{"compound": "tungsten molybdenum rhenium sulfide W₂MoReS₈", "space_group": "Pmm2", "system": "(010) biaxial strain, ε = +1.5%", "method": "GFN1-xTB (tight binding)", "remark": "doubtful: it relaxed to a cell whose proportions differ from the given one's by over 8%", "DOS within ~0.4 eV of E_F [states/eV per atom]": 0.214, "total energy per atom referenced to zero strain [meV atom⁻¹]": 4.415, "half-trace of the in-plane stress tensor (compression negative) [GPa]": 2.764}
{"compound": "C₅Si₅SnTa", "space_group": "Cm", "method": "DFT (PBEsol)", "DOS within ~0.4 eV of E_F [states/eV per atom]": 0.190}
{"compound": "hafnium tungsten titanium oxide Hf₂WTiO₈", "space_group": "Pm", "system": "(001) biaxial strain, ε = -2.4%", "method": "DFT (PBEsol)", "DOS within ~0.4 eV of E_F [states/eV per atom]": 0.355, "maximum atom-resolved spin moment [Bohr magnetons]": 0.004, "total energy per atom referenced to zero strain [meV atom⁻¹]": 11.42, "half-trace of the in-plane stress tensor (compression negative) [GPa]": -6.456}
{"compound": "tantalum tungsten molybdenum sulfide Ta₂WMoS₈", "space_group": "Pmm2", "system": "ε_[100] = +2.4%, uniaxial", "method": "DFT (PBE)", "DOS within ~0.4 eV of E_F [states/eV per atom]": 0.405}
{"compound": "intermetallic Li₇Sn₂", "space_group": "Cmmm", "method": "DFT (r2SCAN)", "DOS within ~0.4 eV of E_F [states/eV per atom]": 0.145}
{"compound": "lautite (CuAsS)", "space_group": "Pnma", "system": "+0.75% biaxial strain in the (001) plane", "method": "vdW-DF-cx", "DOS within ~0.4 eV of E_F [states/eV per atom]": 0.085}
{"compound": "filled skutterudite Os₄P₁₂Y", "method": "SCAN", "remark": "doubtful", "DOS within ~0.4 eV of E_F [states/eV per atom]": 0.200}
{"compound": "C₇Mo₂Si₅", "space_group": "R3m", "system": "(0001) biaxial strain, ε = +1%", "method": "GFN1-xTB (tight binding)", "DOS within ~0.4 eV of E_F [states/eV per atom]": 0.287}
{"compound": "C₂MoSi", "space_group": "P3m1", "system": "(112̄0) biaxial strain, ε = +1.5%", "method": "DFT (PBEsol)", "DOS within ~0.4 eV of E_F [states/eV per atom]": 0.448, "total energy per atom referenced to zero strain [meV atom⁻¹]": 6.152, "half-trace of the in-plane stress tensor (compression negative) [GPa]": 6.257}
{"compound": "C14 Co₂Ta", "system": "without spin polarization", "method": "WC", "DOS within ~0.4 eV of E_F [states/eV per atom]": 1.449}
{"compound": "vanadium tungsten molybdenum telluride V₂WMoTe₈", "space_group": "Pmm2", "system": "(010) biaxial strain, ε = +0.75%", "method": "DFT (PBEsol)", "remark": "doubtful", "DOS within ~0.4 eV of E_F [states/eV per atom]": 0.530}
{"compound": "Al₄As₄BiIn₂P", "space_group": "P3m1", "system": "at p = 6 GPa", "method": "r²SCAN+SOC", "DOS within ~0.4 eV of E_F [states/eV per atom]": 0.117}
{"compound": "nickel telluride Ni₅Te₈", "space_group": "C2/m", "system": "cell parameters taken from Ni₅Se₈", "method": "DFT (LDA)", "DOS within ~0.4 eV of E_F [states/eV per atom]": 0.535}
{"compound": "intermetallic Ru₂Co₃AgAl₆", "space_group": "P3̄m1", "method": "revPBE", "DOS within ~0.4 eV of E_F [states/eV per atom]": 0.465, "spin polarization near E_F [%]": -2.62, "maximum atom-resolved spin moment [Bohr magnetons]": 0.518}
{"compound": "C₄Ge₃Si₇", "space_group": "R3m", "system": "at p = 1.5 GPa", "method": "rev-vdW-DF2", "DOS within ~0.4 eV of E_F [states/eV per atom]": 0.247}
{"compound": "niobium tungsten oxide Nb₃WO₈", "space_group": "C2/m", "system": "(001) biaxial strain, ε = -2.25%", "method": "DFT (PBEsol)", "DOS within ~0.4 eV of E_F [states/eV per atom]": 0.418, "total energy per atom referenced to zero strain [meV atom⁻¹]": 10.46, "half-trace of the in-plane stress tensor (compression negative) [GPa]": -6.674}
{"compound": "MoReS₃Se", "space_group": "P3m1", "method": "r²SCAN+D3(BJ)-ATM", "DOS within ~0.4 eV of E_F [states/eV per atom]": 0.392, "spin polarization near E_F [%]": 26.34, "maximum atom-resolved spin moment [Bohr magnetons]": 0.478}
{"compound": "Pt₃SSe₇Ti", "space_group": "Pm", "system": "at p = 4 GPa", "method": "DFT (PBE)", "remark": "doubtful", "DOS within ~0.4 eV of E_F [states/eV per atom]": 0.254}
{"compound": "cobalt nickel silicide Co₃NiSi₈", "space_group": "Pm3̄m", "system": "ε_[001] = +2.4%, uniaxial", "method": "DFT (PBE)", "DOS within ~0.4 eV of E_F [states/eV per atom]": 0.306, "total energy per atom referenced to zero strain [meV atom⁻¹]": 2.111, "uniaxial stress (+ tensile, − compressive) [GPa]": 2.388}
{"compound": "klockmannite copper(II) selenide", "space_group": "P6₃/mmc", "system": "(0001) biaxial strain, ε_∥ = +3%, ε_⊥ = 0", "method": "PBE+D4", "DOS within ~0.4 eV of E_F [states/eV per atom]": 0.399}
{"compound": "GePt₈Si₃", "space_group": "P2/m", "system": "(001) biaxial strain, ε = +0.5%", "method": "DFT (LDA)", "DOS within ~0.4 eV of E_F [states/eV per atom]": 0.267}
{"compound": "CaFe₂O₈Sb₂Sr₂", "space_group": "I4/mmm", "method": "DFT (LDA)", "DOS within ~0.4 eV of E_F [states/eV per atom]": 0.307, "spin polarization near E_F [%]": -49.15, "maximum atom-resolved spin moment [Bohr magnetons]": 2.382}
{"compound": "HfNbTi2O8", "space_group": "P422", "system": "-2.4% biaxial strain in the (100) plane", "method": "DFT (PBEsol)", "remark": "doubtful: the cells may differ in a second way, such as a distortion that only some of them made, so their differences needn't come from the stated change", "DOS within ~0.4 eV of E_F [states/eV per atom]": 0.290, "spin polarization near E_F [%]": 66.21, "total energy per atom referenced to zero strain [meV atom⁻¹]": 16.22, "half-trace of the in-plane stress tensor (compression negative) [GPa]": -11.88}
{"compound": "Ti6CN5", "space_group": "P2/m", "system": "-3% uniaxial strain along [010]", "method": "DFT (LDA)", "DOS within ~0.4 eV of E_F [states/eV per atom]": 0.381}